First-principles data

Within r2SCAN meta-GGA, ordered Mg₀.₄Cd₀.₆S₀.₆Te₀.₄(112̄0) [R3m, rhombohedral] (6.4 Å film) is found to have a surface energy per unit area of 0.4 J/m2.
Within WC, BaCaCoN₂ [C2/m, monoclinic] is found to have a magnetization M of 0.2 μ_B/atom.
In₂Sn₅ [Immm, orthorhombic] was studied in r2SCAN meta-GGA, where its ΔE_f equals 0.2 eV atom⁻¹.
MgZnTe2 [Pnma] was studied in HSE06 hybrid DFT, where its atomic volume equals 37 Å³ per atom.